Computed values

| Crystal | Symmetry | Case | Theory | Remark | Highest phonon wavenumber at q = 0 (without LO–TO splitting) [cm⁻¹] |
|---|---|---|---|---|---|
| Cu6S2Se | I4/mmm | - | PET-OMat-S (machine-learned potential) | without LO-TO splitting | 250 |
| LaSeO3H | P21/m | at the lattice parameters of LaSeO3F | HSE | without LO-TO splitting | 1085 |